DFT results

Formula & Space group & System & Functional & Remark & Result & measured \\
\hline
2H-barium nickel trioxide(11$\bar{2}$0) surface & - & slab thickness = 11.2 Å & r2SCAN+rVV10 & - & E$_{vac}$ − E$_{VBM}$ 5.08 eV & - \\
(1 0 0)-oriented SrZnBiSb surface & I4/mmm & 6.7 Å slab & r2SCAN & doubtful: the cell's symmetry or starting geometry may have kept it from a lower structure & γ$_{surf}$ 0.63 J m⁻² & - \\
SrMg$_3$La$_2$ & P4/mmm & - & PBEsol & - & average DOS within approximately ±0.2 eV of the Fermi level 0.887 states/eV per atom & - \\
(1 0 0)-oriented CaFeSn$_3$ surface & I4mm & 9.4 Å slab & PBEsol & doubtful: the cells may differ in a second way, such as a distortion that only some of them made, so their differences needn't come from the stated change & magnetic moment 0.26 μB per atom & - \\
CsNa2CuS2 & I4/mmm & (100) surface, 4.9 Å film & r2SCAN & - & E$_{vac}$ − E$_{VBM}$ 3.33 eV & - \\
BaCF & C2/m & P substituting for C, 1 in 8 & PBEsol+D3(BJ) & - & total magnetic moment per cell 1 μ_B; maximum local spin moment 0.319 μ_B & - \\
FrGaS2 & C2/c & (001) surface, 10.9 Å film & HSE06 & - & γ$_{surf}$ 0.37 J m⁻² & - \\
Pb$_3$SnTe$_4$ & Cmmm & Se replacing Te (next to 4 Pb and 2 Sn), 1 of 16 replaced & PBEsol & - & calculated electronic gap between occupied and empty levels 0.171 eV & - \\
Au2SiSb5Se6 & P1 & middle pair & r2SCAN & - & average DOS within approximately ±0.4 eV of the Fermi level 0.296 states/eV per atom & - \\
NiAuIn$_4$ & P4/mmm & neutral vacancy on the Ni sublattice, 24-site supercell & r2SCAN & - & mean outward relaxation of the nearest neighbours around the defect 0.006 angstrom; maximum atomic displacement in the host lattice 0.008 angstrom & - \\
enargite-type Cu$_3$PSe$_4$ & - & Co replacing Cu (site 2 of 2), 1 of 12 replaced & TPSSh & - & total magnetic moment per cell 2 μ_B; maximum local spin moment 1.835 μ_B & - \\
(0 1 0)-oriented α-PbO$_2$ surface & Pbcn & 14.8 Å slab & GAM & - & E$_{vac}$ − E$_{VBM}$ 7.10 eV & - \\
Ga$_3$AlAs$_4$ & P3m1 & neutral antisite Al on the Ga sublattice (site 3 of 6), 48-site supercell & HSE06 & - & calculated largest spacing between adjacent energy levels near the Fermi level 1.523 eV; calculated electronic gap between occupied and empty levels 1.523 eV & Ga0.75Al0.25As (alloy, F-43m): band gap 1.81 eV (film, 300 K, direct, reflectivity) \\
CrGe$_2$F$_6$ & P-1 & two-dimensional (2D) nanosheet, 1-layer & r2SCAN+rVV10 & - & magnetic moment 0.44 μB per atom & - \\
Fe$_5$CoGe$_6$ & P2/m & neutral vacancy on the Ge sublattice (next to 2 Co and 4 Fe), pure-element reservoirs, 24-atom supercell & r2SCAN+rVV10 & doubtful: it includes the strain energy of another functional's geometry & energy of formation 1.47 eV & - \\
CoPd3Ni4 & I4/mmm & (100) surface, 5.5 Å film & PBEsol+DMFT & - & calculated bandgap energy 0.00 eV & - \\